First-principles data

Formula  Symmetry  Theory  Formation energy from the elements [eV atom⁻¹]
TiRh<sub>5</sub>Al<sub>4</sub>  P4/mmm  DFT-r2SCAN  -1.10
La3RuZn  P-1  DFT-r2SCAN  -0.28
Sr2IrAu3Ga4  P-4m2  DFT-r2SCAN  -0.61
ordered Rb<sub>0.5</sub>K<sub>1.5</sub>TeO<sub>3</sub>  P-3  DFT-r2SCAN  -1.63